Calculated properties

According to PBEsol, Si: silicon with 1 B, 1 P and 1 H added, and 1 Si removed, in charge state +1, structure 76b155 has a total energy change from the initial state of -0.06 eV.